Calculated properties

Formula & Space group & System & Theory & Remark & Result \\
\hline
gas-phase DEA reaction MoO$_{2}$Cl$_{2}$(AsH$_{3}$) + e⁻ → MoO$_{2}$Cl(AsH$_{3}$) + Cl⁻ & - & - & PBE0-D3(BJ)//ωB97X-D3(BJ) & not checked against measurements & thermochemical threshold energy at 0 K -0.14 eV \\
the reaction Al(CH3)2Cl* → Al(CH3)2* + Cl* on Mo(111) & - & - & harmonic transition-state theory on r2SCAN+rVV10//rev-vdW-DF2 & the same calculation in rev-vdW-DF2 missed its lab check on barriers & log10 of the forward rate constant in s⁻¹ (200 °C) 9.4; log10 of the forward rate constant in s⁻¹ (300 °C) 9.9; log10 of the forward rate constant in s⁻¹ (400 °C) 10.3; log10 of the backward rate constant in s⁻¹ (300 °C, per site at unit coverages) 8.5; log10 of the reaction probability per collision from the gas (300 °C) 0.0 \\
the reaction N(CH3)2* → CH3NCH2* + H* on Ni/Si-terminated NiSi(111) & - & - & optB88-vdW//rev-vdW-DF2 & the same calculation in rev-vdW-DF2 missed its lab check & activation barrier from the adsorbed reactant 0.95 eV \\
cubic copper (Cu) & Fm$\bar{3}$m, #225 & unsupported 3.1-nm-thick nanosheet with (111) faces, made, 15 atomic planes, ordered array of 9 H adatoms per nm² on the upper surface, at 300 K, current flow in the [1$\bar{2}$1] direction & PBEsol on rescaled r2SCAN geometries & not checked against measurements & ballistic conductance per width (Fermi level shifted by -0.2 eV) 37.2 G₀/nm; ballistic conductance per width (Fermi level shifted by -0.1 eV) 36.5 G₀/nm; ballistic conductance per width (Fermi level shifted by +0.1 eV) 34.8 G₀/nm; ballistic conductance per width (Fermi level shifted by +0.2 eV) 34.4 G₀/nm \\
amorphous In-Ga-Zn oxide (In:Ga:Zn = 2:1:3) & - & In atom (bonded to 5 O; 3.22 Å from the defect) at an O vacancy (charge 0; the missing O was bonded to 1 In, 2 Ga and 1 Zn; nearest metals Ga at 1.5 Å, In at 1.9 Å, Zn at 2.0 Å, Ga at 2.4 Å and In at 3.2 Å) & r2SCAN meta-GGA & not checked against measurements; a learned potential made the glass; with the core hole its sign may differ & initial-state In 1s binding-energy shift (relative to its element's mean in the defect-free film) 0.10 eV; initial-state In 1s binding-energy shift (relative to the same atom without the defect) -0.05 eV \\
a-HfO$_{2}$ with 6.7 F/nm² & - & reaction Hf* + pyridine(g) → Hf(py)* (py = pyridine) at a top Hf atom (originally bonded to 5 F and 1 O), 1.19 nm^2 surface supercell & HSE06-D3(BJ)//r2SCAN+rVV10 & not checked against measurements; a state may be metastable; one patch of a glass that a learned potential made; the surface is metastable, as it has a lower form & reaction energy of the ligand's uptake -1.28 eV \\
B-Ta2O5 & C2/c & Ir on Ta's site & G0W0@r2SCAN + r2SCAN relaxation energies & spin-orbit coupling matters here, and is left out; less sure for a partly filled d or f shell; the host's gap is unsure; not converged with the cell's size; not checked against measurements & transition level above valence band (-1/-2) 2.74 eV \\
a 3-atom Co cluster on Si(110), with one H on each top Si atom & - & lowest form found, including any reaction with the surface & r2SCAN+rVV10 & it reacts with the surface, and a lower structure may well be missing & shortest Co-Co distance within the cluster 2.57 Å; shortest distance to a surface H atom 1.61 Å; net Hirshfeld spin moment on the cluster 2.8 μB; adhesion energy against the free cluster frozen in this shape (positive if bound) 7.59 eV \\
vitreous Al$_{3}$O$_{3}$N & - & one Ar atom, in one cell's bottleneck window, ringed by 5 Al, 1 N and 4 O, centered 0.71 Å from the nearest glass atom before guest insertion, minimum Ar–Al separation 2.36 Å & r2SCAN on r2SCAN+rVV10 geometries & not checked against measurements; a learned potential made the glass; bonds of the glass change; one of the path's saddles is unconfirmed, so the barrier may be too low & barrier to permeation (highest point of the easiest path through the glass, relative to the free gas) 5.65 eV; barrier to diffusion (highest point of the easiest path through the glass, relative to the lowest site) 3.40 eV \\
amorphous InGaZnO4 (cooled at 270 K/ps) & - & O atom (bonded to 1 In and 3 Zn; 2.86 Å from the defect) at interstitial H (charge -1; as a hydroxyl; nearest metals Ga at 2.3 Å, Ga at 2.3 Å, Zn at 2.4 Å, Zn at 2.5 Å and In at 3.2 Å) & r2SCAN meta-GGA & such values missed their lab check; a learned potential made the glass; metals trap two of the electrons, and in HSE06 such forms are almost never as stable as charge +1; includes a lasting rearrangement of the glass & quadrupole coupling C_Q of ¹⁷O 2.72 MHz; field-gradient asymmetry η 0.38 \\
hexagonal osmium (Os) & P6$_{3}$/mmc, #194 & Li substituting for Os at the I2 intrinsic stacking fault on (0001) & r2SCAN meta-GGA & this method missed its lab check; the reference site may not be converged & change in the fault energy per 1% of sites (estimated for a dilute random solution) -24.7 mJ/m² \\
alpha-quartz SiO2 & P3221 & Au on Si's site, net spin 1 μB at charge -2 and 0 μB at charge -3, in a metastable form at charge -2 & DD-r2SCAN & an unsure charge correction & transition level above valence band (-2/-3) 8.50 eV; transition level below conduction band (-2/-3) 2.08 eV \\
monoclinic indium aluminum nitride (InAl$_{7}$N$_{8}$) & Cm, #8 & Ru$_\text{Al}$, ordered alloy, 4b site with 4 N nearest neighbors at an average distance of 1.90 Å, chemical potentials set to those of the pure elements & HSE06 hybrid DFT & a hybrid suits this metal reservoir poorly; not checked against measurements & formation energy with Fermi level at valence band top (charge -2) 13.38 eV \\
gaseous Hf(iPr)Cl2 & - & name: dichloro(isopropyl)hafnium & ωB97M-V//ωB97X-D3(BJ) & not checked against measurements & adiabatic ionization energy (the cation is rearranged) 6.52 eV \\
a regular Si-Si bond near the interface of SiO2 on Si(001) & - & 0.2 Å into the amorphous SiO2 from interface 2, total charge +1, reaction: Si-H-Si → Si-Si + H on a nearby anion & HISS & one path at one site in one model; the products have a lower arrangement; not checked against measurements & reverse barrier 1.42 eV; reaction energy (final less initial state) 0.38 eV \\
the reaction RuCp2* + H* → Ru(Cp)* + CpH* on Ru(10-11) & - & - & harmonic transition-state theory on rev-vdW-DF2 & this method missed its lab check on barriers; the path may rise further; a lower path, on which other bonds change too, may exist; only an estimate, as no saddle converged & log10 of the forward rate constant in s⁻¹ (200 °C, per site at unit coverages) -2.9; log10 of the forward rate constant in s⁻¹ (300 °C, per site at unit coverages) -0.2; log10 of the forward rate constant in s⁻¹ (400 °C, per site at unit coverages) 1.8; log10 of the backward rate constant in s⁻¹ (300 °C, per site at unit coverages) -20.3 \\